180° ferroelectric domain wall lying in the (21-30) plane of wurtzite AlN, at +4% biaxial strain transverse to the polar axis, IDB* domain wall, kink-to-kink distance 2½ cells, step carried by the kinks already present by r2SCAN+rVV10 (remark: not checked against measurements; small changes of the gap are unreliable) -> calculated band-gap energy (of a single domain, on the supercell's k-mesh) 4.06 eV, calculated band-gap energy (with the walls, on the supercell's k-mesh) 3.96 eV, E_VBM − E_VBM(single domain) 0.07 eV, ΔE_c relative to a single domain -0.03 eV
the Σ3 (55-1)/(117)[1-10] asymmetric tilt grain boundary in rock-salt TiC by r2SCAN meta-GGA (remark: not checked against measurements) -> work of separation per unit area 3.69 J m⁻²